{"formula": "Cu at the Σ3 (112)[1-10] symmetric tilt grain boundary in fcc Ir", "case": "substituting for Ir 3.7 Å from the boundary plane, one solute atom per 0.72 nm²", "xc": "r²SCAN", "remark": "this method missed its lab check", "segregation energy from a substitutional site in bulk Ir (negative if bound) [eV]": -0.22}
{"formula": "Cu at the Ir(111)/TiN(111) coincidence interface with Ti-terminated TiN", "case": "one solute atom per 1.02 nm², matched at 16:13 surface cells, rotated by 13.9°, TiN strained by 0.8% and 0.8%", "xc": "r²SCAN", "remark": "not checked against measurements; an idealized interface, with no sites tried inside the TiN", "segregation energy from a substitutional site in bulk Ir (negative if bound) (most stable site) [eV]": -0.28}